DFT results

| formula | space group | functional | ρλ along the worst axis [×10⁻¹⁶ Ω m²] |
|---|---|---|---|
| Sn₂NiCa₂ | Pmmn | r²SCAN | 98.1 |